A (001) slab of tetragonal ZrInAl in #141 was studied in RPBE, where its RPBE adsorption energy of N equals -0.46 eV. A (112) slab of tetragonal La2Zn7Al in #115 was studied in RPBE, where its RPBE adsorption energy of N equals -0.71 eV. Within RPBE, a (10-14) slab of rhombohedral Ba6Ga5N in #167 is found to have a RPBE adsorption energy of N of -0.70 eV. Within RPBE, the (010) surface of Sr3Hg2Tl in Cmmm (remark: relaxed again to a volume 10% larger than its try's) is found to have a RPBE adsorption energy of N of 0.59 eV. A (011) slab of orthorhombic SrAl2 in #74 was studied in RPBE, where its RPBE adsorption energy of N equals -0.91 eV. A (001) slab of ThCr2Si2-type SrCo2P2 in #139 was studied in RPBE, where its RPBE adsorption energy of N equals -0.09 eV. Within RPBE, monoclinic Mg2In5 in #15 (remark: +0.37 eV on another face) is found to have a RPBE adsorption energy of N of -0.18 eV. Within RPBE, a (11-20) slab of rhombohedral Ti3Co4Zn in #166 is found to have a RPBE adsorption energy of N of -1.60 eV.